Computed values

[PBEsol] PbGeAs2O8 (space group C2/m): θ_D from elastic constants = 382.7 K
[PBEsol] SrFe2O4 (space group Imma): θ_D from elastic constants = 436.6 K
[PBEsol] BaMgSbH (space group P4/nmm): θ_D from elastic constants = 253.6 K
[BEEF-vdW] SeTeTlY (space group P-6m2): θ_D from elastic constants = 176.9 K
[r²SCAN] Ag3FS3Te (space group R3m): θ_D from elastic constants = 111.8 K
[PBEsol] Zr2Ga3 (space group Cmcm): θ_D from elastic constants = 388.0 K
[PBEsol] Al4MnRh2 (space group P4/mmm), in the unit cell of MnRh2Cd4: θ_D from elastic constants = 328.5 K
[r²SCAN] GeW (space group P4/nmm): θ_D from elastic constants = 431.3 K
[LDA] GeO4Sn (space group Cmmm): θ_D from elastic constants = 621.6 K
[PBEsol] Hf6TaZr (space group Amm2): θ_D from elastic constants = 197.4 K
[rev-vdW-DF2] BrLiO2 (space group Cmcm), in the unit cell of LiO2Cl: θ_D from elastic constants = 324.7 K
[r²SCAN] AuSbSn (space group P3m1): θ_D from elastic constants = 158.8 K
[PBEsol] AlPtRuTi (space group I-4m2): θ_D from elastic constants = 428.2 K
[PBEsol] PtRh6 (space group C2/m): θ_D from elastic constants = 473.3 K
[r²SCAN] kesterite-type Cu2S4SiZn, in the unit cell of Cu2ZnGeS4: θ_D from elastic constants = 392.6 K
[r²SCAN] O2TeYb2 (space group P-3m1), P = 3 GPa: θ_D from elastic constants = 351.9 K